{"formula": "MgBi2Te4", "case": "ultrathin sheet", "xc": "DFT-HSE06", "ionization energy [eV]": 5.52}
{"formula": "CaBiO2Cl", "sg": "P2_1/m", "case": "(110) face, 10.2 Å thick film", "xc": "sX-LDA", "ionization energy [eV]": 7.05}
{"formula": "LiSrAs", "sg": "Pnma", "case": "(010) face, 9.0 Å thick film", "xc": "DFT-HSE06", "ionization energy [eV]": 3.37}
{"formula": "CsRb4F5", "sg": "C2/m", "case": "(100) face, 5.8 Å thick film", "xc": "DFT-r2SCAN", "ionization energy [eV]": 5.17}
{"formula": "Na2CdTiO4", "sg": "I-4", "case": "(100) face, 7.6 Å thick film", "xc": "r2SCAN+D3(BJ)-ATM", "ionization energy [eV]": 5.80}
{"formula": "Sb6S4Te5", "case": "sheet", "xc": "rev-vdW-DF2", "remark": "doubtful", "ionization energy [eV]": 5.25}
{"formula": "Ca2SCl2", "sg": "R-3m", "case": "ultrathin sheet, 1 monolayer", "xc": "r2SCAN+D3(BJ)", "ionization energy [eV]": 7.39}
{"formula": "BaRu2O6", "sg": "P-31m", "case": "(11-20) surface, 5.3 Å film", "xc": "DFT-r2SCAN", "ionization energy [eV]": 5.16}